Simulation summary

compound & symmetry & case & method & remark & result \\
\hline
Lu$_{7}$Pd$_{2}$Te$_{2}$ & Imm2, #44 & r2SCAN structure, axes a < c < b & PBEsol + Boltzmann transport with a constant relaxation time & the same calculation in r2SCAN missed its lab check on Hall coefficients for a constant mean free path; so anisotropic that a polycrystal's value can lie far from the mean & ordinary weak-field Hall coefficient at 295 K (negative if electron-like) (field along a) -4.67 ×10⁻¹⁰ m³/C; ordinary weak-field Hall coefficient at 295 K (negative if electron-like) (field along b) -2.12 ×10⁻¹⁰ m³/C; ordinary weak-field Hall coefficient at 295 K (negative if electron-like) (field along c) -6.05 ×10⁻¹⁰ m³/C; ordinary weak-field Hall coefficient at 295 K (negative if electron-like) (averaged over directions) -4.28 ×10⁻¹⁰ m³/C \\
TaS$_{3}$ & C2/m, #12 & r2SCAN structure, axes b < c < a & HSE06 + Boltzmann transport with a constant mean free path & the same calculation in r2SCAN missed its lab check; without dispersion, so weakly bound layers or chains may lie too far apart; the mean Hall coefficient's sign depends on the scattering that is assumed; may not be converged; so anisotropic that a polycrystal's value can lie far from the mean; numerically unsure, as it hardly conducts in one direction & ordinary weak-field Hall coefficient at 295 K (negative if electron-like) (averaged over directions) 9.43 ×10⁻¹⁰ m³/C \\